DFT results

| Crystal | Space group | System | Method | Remark | Result |
|---|---|---|---|---|---|
| α-Al2O3 | R-3c | vacancy of O next to interstitial H, charge -1, atom: Al with 1 H at 1.53 Å and 5 O at 1.87 to 2.01 Å, 1.5 Å from the defect | r²SCAN ΔSCF | such values missed their lab check, which had only other elements | EB(Al 2p) − EB(Al 2p, perfect crystal) -1.21 eV; initial-state contribution to the Al 2p core-level shift relative to the perfect crystal -0.92 eV; final-state relaxation contribution to the Al 2p BE shift from the perfect-lattice value -0.29 eV |
| wurtzite AlN | P63mc | Ga on Al's site next to a vacancy of N, charge -1, atom: Al with 3 N at 1.90 to 1.96 Å, 1.8 Å from the defect | PBEsol ΔSCF on r²SCAN geometries | such values missed their lab check, which had only other elements | EB(Al 2p) − EB(Al 2p, perfect crystal) -0.84 eV |